When a Mo5WNb4(110) slab (space group P4/mmm, #123) (6.8 Å thin film) is calculated with SevenNet-0 (machine-learned potential), the γ_surf is 2.63 J/m2. When W5Ti2C3N4 (space group P3m1, #156) is calculated with vdW-DF-cx, the density of states within about 0.4 eV of the Fermi energy is 0.371 states/eV per atom. When Pd incorporated on the Ag sublattice in Ag2Au (space group I4/mmm, #139) (1-in-18 replacement) is calculated with DFT-PBEsol (remark: doubtful), the substitution energy E_sub is -0.35 eV. We ran WC on the (001) facet of tin(II) sulfide (SnS) (space group P212121, #19) (13.9 Å thin film) and found that its electron affinity is 3.58 eV. In experiments on SnS (Pnma), the electron affinity is 3.65 eV (single crystal, 300 K, XPS and IPES). We ran hybrid DFT (HSE06) on Mn incorporated on the Mg sublattice (next to 4 In and 8 Mg) in AlInMg6 (space group P4/mmm, #123) (1-in-24 replacement) (remark: doubtful) and found that its net magnetic moment of the simulation cell (spin only) is 3.905 μ_B. When an InAg2(010) slab (space group Pnma, #62) (4.2 Å thin film) is calculated with HISS, the computed band gap is 0.00 eV. We ran AM05 on Sn substituting for Sb in RbLi2SbBr6 (space group R-3) (1 in 4) and found that its substitution energy E_sub is -0.04 eV. When a (100) film of CuRhSr2O6 (t ≈ 10 Å, outermost O atoms replaced with S) is calculated with DFT-PBEsol, the magnetic moment is 0.10 μ_B/atom. We ran TM on the (001) surface of NbCoSi (space group P4/nmm) (6.2 Å film) and found that its workfunction is 3.51 eV. We ran DFT-PBEsol on an Y4SiAs2Se(100) slab (space group I-4m2, #119) (14.3 Å thin film) and found that its density of states within about 0.2 eV of the Fermi energy is 0.181 states/eV per atom. When an AuNbSe2(10-10) slab (space group P63/mmc, #194) (8.9 Å thin film) is calculated with DFT-PBEsol, the γ_surf is 0.83 J/m2. We ran TM on a sheet of hafnium triselenide (HfSe3) and found that its IP is 5.37 eV.